Simulation summary

Crystal & Symmetry & System & Theory & Result \\
\hline
ordered Sn0.2Ge0.8Se0.4Te0.6 & Cm & neutral Ge_Se (site 2 of 2), 30-site supercell, all Δμ = 0 relative to the elemental phases & SevenNet-0 (machine-learned potential) & defect formation energy 1.11 eV \\
TiWN & P3m1 & Mo_W, sublattice concentration 1/9 & GGA-PBEsol & unit cell dimension a 2.981 Å; unit-cell edge length c 4.649 Å; average nearest-neighbor distance at the 3-coordinate dopant site 2.109 Å; atomic volume change ΔΩ/Ω_0 0.035 % \\
InAl3P4 & P3m1 & (11-20) surface, 9.9 Å film & GGA-PBE & nearest-neighbor distance averaged over all atoms 2.379 Å; distance between the top and bottom atomic planes of the slab 8.761 Å; smallest interatomic separation 2.308 Å \\
NbVN2 & P-6m2 & Ta_Nb, dopant: Ta, 25% & r²SCAN & unit cell dimension a 2.857 Å; unit-cell edge length c 5.521 Å; average nearest-neighbor distance at the 6-coordinate dopant site 2.197 Å; atomic volume change ΔΩ/Ω_0 0.035 % \\